We ran HISS on CoAu₇ (space group No. 225) (remark: not the ground state) and found that its theoretical energy band gap is 0.00 eV.